LiZnCl3 (space group Cmc2_1) by GLLB-SC -> electron effective mass 0.55 electron masses
K2PbSeTe (space group P2_1/m) by r2SCAN meta-GGA -> electron effective mass 0.40 electron masses
La2Zr2O5Te2 (space group I4/mmm) by r2SCAN+D3(BJ)-ATM -> electron effective mass 0.80 electron masses
Ag3TeSeS2F (space group Cm) by TASK -> electron effective mass 0.62 electron masses
ScCuOS (space group R-3m) by r2SCAN+rVV10 -> electron effective mass 1.32 electron masses
Fr2MoOCl5 (space group I4mm) by BEEF-vdW -> electron effective mass 2.53 electron masses
CsAsH2 (space group Cm) by GGA-PBEsol -> electron effective mass 0.47 electron masses
Ag4SiSe4 (space group Cm) by HISS -> electron effective mass 0.23 electron masses
magnesium telluride (space group Cmc2_1) by LAK -> electron effective mass 0.20 electron masses
Cu3AgGa4O8 (space group R-3m) by r2SCAN meta-GGA -> electron effective mass 0.46 electron masses
SnHgSe2 (space group R3m) by rVV10 (remark: doubtful) -> electron effective mass 0.39 electron masses
MgAg2GeO4 (space group I-4) by HSE12s -> electron effective mass 0.35 electron masses